At the DD-PBE0 on HSE06 geometries level, indium on a lattice site next to an interstitial iron atom in elemental silicon (charge +1, spin 2, about Cs symmetry, nucleus: Si with 4 Si at 2.34 to 2.40 Å and 1 Fe at 2.84 Å, 2.84 Å from the atom with the most spin, mean of 2 alike) (remark: the isotropic part lacks core polarization) shows an isotropic ²⁹Si hyperfine parameter A_iso of -4.23 MHz and a b(²⁹Si) (A∥ = a + 2b) of -0.61 MHz. At the PBEsol on HSE06 geometries level, a boron-for-carbon substitution next to a fluorine-for-carbon substitution in 4H-carborundum (4H polytype, charge +1, spin 1/2, on the quasi-cubic site of C and the quasi-cubic site of C, about C1 symmetry, nucleus: Si with 3 C at 1.89 to 1.90 Å and 1 B at 1.96 Å, 6.32 Å from the atom with the most spin) (remark: this charge is never the stable one; the isotropic part lacks core polarization) shows an isotropic ²⁹Si hyperfine parameter A_iso of -29.2 MHz and a b(²⁹Si) (A∥ = a + 2b) of -2.09 MHz.